Calculated properties

An H atom (neighbours Ga at 1.61 Å (which has 3 O), In at 1.99 Å (5 O); nearest O at 2.52 and 2.74 Å) at an O vacancy holding one H (charge +1; as H on metal; the missing O was bonded to 2 In and 1 Ga; nearest metals Ga at 1.8 Å, In at 2.0 Å, In at 2.4 Å, Zn at 3.2 Å and Zn at 3.3 Å) in amorphous InGaZnO4 (cooled at 3 K/ps) was studied in HSE06 on r²SCAN geometries (remark: such values missed their lab check, which had only other elements; a learned potential made the glass), where its quadrupole coupling C_Q of ²H equals 0.075 MHz and its field-gradient asymmetry η equals 0.37. Within DFT (r2SCAN), an H atom (neighbours Ga at 1.54 Å (which has 3 O); nearest O at 2.46 and 2.63 Å) at interstitial H (charge -1; as H on metal; nearest metals Ga at 1.5 Å, Ga at 3.0 Å, In at 3.0 Å, Ga at 3.1 Å and Ga at 3.2 Å) in amorphous In-Ga-O with In:Ga = 3:1 (remark: such values missed their lab check, which had only other elements; a learned potential made the glass; usually not the lowest form at this charge) is found to have a quadrupole coupling C_Q of ²H of 0.084 MHz and a field-gradient asymmetry η of 0.03.